Simulation summary

| Formula | System | Theory | Remark | Quadrupole interaction constant C_Q of the ⁷¹Ga nucleus [MHz] | Electric-field-gradient (EFG) asymmetry η |
|---|---|---|---|---|---|
| amorphous InGaZnO4 (a-InGaZnO4) | Ga atom (bonded to 4 O; to 5 O without the defect; 2.24 Å from the defect) at an O vacancy (charge +2; the missing O was bonded to 3 In and 1 Ga; nearest metals In at 2.2 Å, Ga at 2.2 Å, In at 2.4 Å, In at 2.9 Å and Zn at 3.5 Å) | r²SCAN | such values missed their lab check; a learned potential made the glass | 7.3 | 0.86 |